DFT (r2SCAN) run on tetragonal Mg4TaPd15 in P4/mmm finished: Drude plasma energy ħΩ_p = 3.69 eV, root mean square (RMS) electron velocity on the Fermi surface = 3.40 ×10⁵ m/s, λ × ρ_0 = 15.0 ×10⁻¹⁶ Ω m², minimum plasma energy ħω_p = 2.81 eV, largest principal plasma frequency = 4.06 eV, ρ × λ (best axis) = 12.9 ×10⁻¹⁶ Ω m²
DFT (r2SCAN) run on tetragonal ordered LaMg0.5Zn1.5Ge2 in P-4m2 finished: Drude plasma energy ħΩ_p = 3.93 eV, root mean square (RMS) electron velocity on the Fermi surface = 6.29 ×10⁵ m/s, λ × ρ_0 = 22.7 ×10⁻¹⁶ Ω m², minimum plasma energy ħω_p = 1.94 eV, largest principal plasma frequency = 4.62 eV, ρ × λ (best axis) = 17.3 ×10⁻¹⁶ Ω m²
r2SCAN+U run on orthorhombic InV2O5 in Cmcm finished: Drude plasma energy ħΩ_p = 1.56 eV, root mean square (RMS) electron velocity on the Fermi surface = 2.41 ×10⁵ m/s, λ × ρ_0 = 50.8 ×10⁻¹⁶ Ω m², minimum plasma energy ħω_p = 0.29 eV, largest principal plasma frequency = 2.66 eV, ρ × λ (best axis) = 17.4 ×10⁻¹⁶ Ω m²
DFT (r2SCAN) run on tetragonal Sc4ZrRu5 in P4/mmm finished: Drude plasma energy ħΩ_p = 6.47 eV, root mean square (RMS) electron velocity on the Fermi surface = 6.67 ×10⁵ m/s, λ × ρ_0 = 8.49 ×10⁻¹⁶ Ω m², minimum plasma energy ħω_p = 6.10 eV, largest principal plasma frequency = 6.64 eV, ρ × λ (best axis) = 8.14 ×10⁻¹⁶ Ω m²
r2SCAN+rVV10 run on V3S2 in I4/mmm finished: Drude plasma energy ħΩ_p = 3.24 eV, root mean square (RMS) electron velocity on the Fermi surface = 3.13 ×10⁵ m/s, λ × ρ_0 = 15.8 ×10⁻¹⁶ Ω m², minimum plasma energy ħω_p = 1.13 eV, largest principal plasma frequency = 3.88 eV, ρ × λ (best axis) = 11.1 ×10⁻¹⁶ Ω m²
DFT (r2SCAN) run on rhodarsenide (Rh2As) finished: Drude plasma energy ħΩ_p = 2.57 eV, root mean square (RMS) electron velocity on the Fermi surface = 2.34 ×10⁵ m/s, λ × ρ_0 = 18.5 ×10⁻¹⁶ Ω m², minimum plasma energy ħω_p = 2.33 eV, largest principal plasma frequency = 2.72 eV, ρ × λ (best axis) = 16.6 ×10⁻¹⁶ Ω m²
DFT (r2SCAN) run on hexagonal Cu6GaSi in P-6m2 finished: Drude plasma energy ħΩ_p = 7.36 eV, root mean square (RMS) electron velocity on the Fermi surface = 9.28 ×10⁵ m/s, λ × ρ_0 = 8.69 ×10⁻¹⁶ Ω m², minimum plasma energy ħω_p = 7.01 eV, largest principal plasma frequency = 8.02 eV, ρ × λ (best axis) = 7.57 ×10⁻¹⁶ Ω m²
DFT (r2SCAN) run on orthorhombic ordered SrAu3Ge0.5Si0.5 in Pmmn finished: Drude plasma energy ħΩ_p = 4.56 eV, root mean square (RMS) electron velocity on the Fermi surface = 6.93 ×10⁵ m/s, λ × ρ_0 = 17.5 ×10⁻¹⁶ Ω m², minimum plasma energy ħω_p = 3.87 eV, largest principal plasma frequency = 5.32 eV, ρ × λ (best axis) = 13.8 ×10⁻¹⁶ Ω m²
DFT (r2SCAN) run on monoclinic Pd4Pt2Sn in C2/m finished: Drude plasma energy ħΩ_p = 3.86 eV, root mean square (RMS) electron velocity on the Fermi surface = 3.84 ×10⁵ m/s, λ × ρ_0 = 14.5 ×10⁻¹⁶ Ω m², minimum plasma energy ħω_p = 3.45 eV, largest principal plasma frequency = 4.10 eV, ρ × λ (best axis) = 12.4 ×10⁻¹⁶ Ω m²
DFT (r2SCAN) run on Co5Pt7 in Cm finished: Drude plasma energy ħΩ_p = 4.71 eV, root mean square (RMS) electron velocity on the Fermi surface = 4.40 ×10⁵ m/s, λ × ρ_0 = 12.1 ×10⁻¹⁶ Ω m², minimum plasma energy ħω_p = 4.04 eV, largest principal plasma frequency = 5.03 eV, ρ × λ (best axis) = 10.7 ×10⁻¹⁶ Ω m²
r2SCAN+U+rVV10 run on rhombohedral Rb2NaNiBr6 in R-3m finished: Drude plasma energy ħΩ_p = 1.26 eV, root mean square (RMS) electron velocity on the Fermi surface = 1.89 ×10⁵ m/s, λ × ρ_0 = 67.4 ×10⁻¹⁶ Ω m², minimum plasma energy ħω_p = 0.43 eV, largest principal plasma frequency = 1.51 eV, ρ × λ (best axis) = 49.2 ×10⁻¹⁶ Ω m²
DFT (r2SCAN) run on monoclinic Cr2NiRh6 in C2/m finished: Drude plasma energy ħΩ_p = 4.84 eV, root mean square (RMS) electron velocity on the Fermi surface = 3.60 ×10⁵ m/s, λ × ρ_0 = 8.31 ×10⁻¹⁶ Ω m², minimum plasma energy ħω_p = 4.50 eV, largest principal plasma frequency = 5.11 eV, ρ × λ (best axis) = 7.53 ×10⁻¹⁶ Ω m²
DFT (r2SCAN) run on trigonal Hf3AuCN in P-3m1 finished: Drude plasma energy ħΩ_p = 3.20 eV, root mean square (RMS) electron velocity on the Fermi surface = 4.64 ×10⁵ m/s, λ × ρ_0 = 23.4 ×10⁻¹⁶ Ω m², minimum plasma energy ħω_p = 2.16 eV, largest principal plasma frequency = 3.61 eV, ρ × λ (best axis) = 18.7 ×10⁻¹⁶ Ω m²
DFT (r2SCAN) run on Zr5Pd4Zn in P4/mmm finished: Drude plasma energy ħΩ_p = 4.52 eV, root mean square (RMS) electron velocity on the Fermi surface = 4.14 ×10⁵ m/s, λ × ρ_0 = 10.8 ×10⁻¹⁶ Ω m², minimum plasma energy ħω_p = 3.45 eV, largest principal plasma frequency = 4.98 eV, ρ × λ (best axis) = 9.23 ×10⁻¹⁶ Ω m²
DFT (r2SCAN) run on cubic SrLaAl4 in F-43m finished: Drude plasma energy ħΩ_p = 3.90 eV, root mean square (RMS) electron velocity on the Fermi surface = 5.15 ×10⁵ m/s, λ × ρ_0 = 17.8 ×10⁻¹⁶ Ω m²
DFT (r2SCAN) run on tetragonal Au5Ga4 in I4/m finished: Drude plasma energy ħΩ_p = 4.79 eV, root mean square (RMS) electron velocity on the Fermi surface = 7.44 ×10⁵ m/s, λ × ρ_0 = 16.8 ×10⁻¹⁶ Ω m², minimum plasma energy ħω_p = 4.56 eV, largest principal plasma frequency = 5.23 eV, ρ × λ (best axis) = 14.0 ×10⁻¹⁶ Ω m²
DFT (r2SCAN) run on orthorhombic Ir5Pt in Cmmm finished: Drude plasma energy ħΩ_p = 8.07 eV, root mean square (RMS) electron velocity on the Fermi surface = 6.16 ×10⁵ m/s, λ × ρ_0 = 4.99 ×10⁻¹⁶ Ω m², minimum plasma energy ħω_p = 7.44 eV, largest principal plasma frequency = 8.56 eV, ρ × λ (best axis) = 4.55 ×10⁻¹⁶ Ω m²
DFT (r2SCAN) run on rhombohedral ScMg8Au6 in R-3 finished: Drude plasma energy ħΩ_p = 3.79 eV, root mean square (RMS) electron velocity on the Fermi surface = 5.55 ×10⁵ m/s, λ × ρ_0 = 20.9 ×10⁻¹⁶ Ω m², minimum plasma energy ħω_p = 3.49 eV, largest principal plasma frequency = 3.93 eV, ρ × λ (best axis) = 19.9 ×10⁻¹⁶ Ω m²
DFT (r2SCAN) run on BaNiSn2 in Cmmm finished: Drude plasma energy ħΩ_p = 4.03 eV, root mean square (RMS) electron velocity on the Fermi surface = 5.35 ×10⁵ m/s, λ × ρ_0 = 16.7 ×10⁻¹⁶ Ω m², minimum plasma energy ħω_p = 1.82 eV, largest principal plasma frequency = 4.88 eV, ρ × λ (best axis) = 11.8 ×10⁻¹⁶ Ω m²
DFT (r2SCAN) run on monoclinic Ca5Pt2 in C2/c finished: Drude plasma energy ħΩ_p = 2.61 eV, root mean square (RMS) electron velocity on the Fermi surface = 3.71 ×10⁵ m/s, λ × ρ_0 = 28.7 ×10⁻¹⁶ Ω m², minimum plasma energy ħω_p = 2.17 eV, largest principal plasma frequency = 2.95 eV, ρ × λ (best axis) = 23.9 ×10⁻¹⁶ Ω m²
DFT (r2SCAN) run on tetragonal Y2PdCu3Al4 in P-4m2 finished: Drude plasma energy ħΩ_p = 5.52 eV, root mean square (RMS) electron velocity on the Fermi surface = 6.52 ×10⁵ m/s, λ × ρ_0 = 10.9 ×10⁻¹⁶ Ω m², minimum plasma energy ħω_p = 4.57 eV, largest principal plasma frequency = 5.94 eV, ρ × λ (best axis) = 9.29 ×10⁻¹⁶ Ω m²
DFT (r2SCAN) run on BaRu2Sn2B in P4/mmm finished: Drude plasma energy ħΩ_p = 3.29 eV, root mean square (RMS) electron velocity on the Fermi surface = 5.06 ×10⁵ m/s, λ × ρ_0 = 25.3 ×10⁻¹⁶ Ω m², minimum plasma energy ħω_p = 3.03 eV, largest principal plasma frequency = 3.75 eV, ρ × λ (best axis) = 21.5 ×10⁻¹⁶ Ω m²
DFT (r2SCAN) run on orthorhombic HfV2Mo in Immm finished: Drude plasma energy ħΩ_p = 3.96 eV, root mean square (RMS) electron velocity on the Fermi surface = 3.12 ×10⁵ m/s, λ × ρ_0 = 10.8 ×10⁻¹⁶ Ω m², minimum plasma energy ħω_p = 3.08 eV, largest principal plasma frequency = 5.05 eV, ρ × λ (best axis) = 6.64 ×10⁻¹⁶ Ω m²
DFT (r2SCAN) run on cubic MgRuIrSi in F-43m finished: Drude plasma energy ħΩ_p = 6.67 eV, root mean square (RMS) electron velocity on the Fermi surface = 8.89 ×10⁵ m/s, λ × ρ_0 = 10.4 ×10⁻¹⁶ Ω m²
DFT (r2SCAN) run on hexagonal MnPdGe in P-62m finished: Drude plasma energy ħΩ_p = 4.11 eV, root mean square (RMS) electron velocity on the Fermi surface = 4.87 ×10⁵ m/s, λ × ρ_0 = 16.2 ×10⁻¹⁶ Ω m², minimum plasma energy ħω_p = 3.76 eV, largest principal plasma frequency = 4.74 eV, ρ × λ (best axis) = 11.9 ×10⁻¹⁶ Ω m²
DFT (r2SCAN) run on rhombohedral Nb2VFe3 in R-3m finished: Drude plasma energy ħΩ_p = 2.41 eV, root mean square (RMS) electron velocity on the Fermi surface = 2.28 ×10⁵ m/s, λ × ρ_0 = 21.3 ×10⁻¹⁶ Ω m², minimum plasma energy ħω_p = 1.74 eV, largest principal plasma frequency = 2.68 eV, ρ × λ (best axis) = 18.1 ×10⁻¹⁶ Ω m²
DFT (r2SCAN) run on tetragonal Hf2Ru3Al in P4/mmm finished: Drude plasma energy ħΩ_p = 4.92 eV, root mean square (RMS) electron velocity on the Fermi surface = 6.45 ×10⁵ m/s, λ × ρ_0 = 14.2 ×10⁻¹⁶ Ω m², minimum plasma energy ħω_p = 4.74 eV, largest principal plasma frequency = 5.00 eV, ρ × λ (best axis) = 13.8 ×10⁻¹⁶ Ω m²
r2SCAN+rVV10 run on tetragonal Sr2Pt4SnBi3 in P-4m2 finished: Drude plasma energy ħΩ_p = 4.08 eV, root mean square (RMS) electron velocity on the Fermi surface = 5.33 ×10⁵ m/s, λ × ρ_0 = 17.2 ×10⁻¹⁶ Ω m², minimum plasma energy ħω_p = 2.34 eV, largest principal plasma frequency = 4.72 eV, ρ × λ (best axis) = 13.4 ×10⁻¹⁶ Ω m²
DFT (r2SCAN) run on Ir12In2Si7 in P-6 finished: Drude plasma energy ħΩ_p = 1.50 eV, root mean square (RMS) electron velocity on the Fermi surface = 1.90 ×10⁵ m/s, λ × ρ_0 = 46.5 ×10⁻¹⁶ Ω m², minimum plasma energy ħω_p = 1.41 eV, largest principal plasma frequency = 1.54 eV, ρ × λ (best axis) = 45.2 ×10⁻¹⁶ Ω m²
DFT (r2SCAN) run on cubic HfNbAl4 in F-43m finished: Drude plasma energy ħΩ_p = 4.12 eV, root mean square (RMS) electron velocity on the Fermi surface = 5.77 ×10⁵ m/s, λ × ρ_0 = 17.0 ×10⁻¹⁶ Ω m²
r2SCAN+rVV10 run on orthorhombic Ba6Ag2Zn in Fmmm finished: Drude plasma energy ħΩ_p = 3.00 eV, root mean square (RMS) electron velocity on the Fermi surface = 3.96 ×10⁵ m/s, λ × ρ_0 = 22.7 ×10⁻¹⁶ Ω m², minimum plasma energy ħω_p = 2.81 eV, largest principal plasma frequency = 3.29 eV, ρ × λ (best axis) = 18.6 ×10⁻¹⁶ Ω m²
r2SCAN+rVV10 run on tetragonal Cs3Tl2Br7 in I4/mmm finished: Drude plasma energy ħΩ_p = 2.26 eV, root mean square (RMS) electron velocity on the Fermi surface = 6.58 ×10⁵ m/s, λ × ρ_0 = 65.2 ×10⁻¹⁶ Ω m², minimum plasma energy ħω_p = 0.06 eV, largest principal plasma frequency = 2.76 eV, ρ × λ (best axis) = 43.5 ×10⁻¹⁶ Ω m²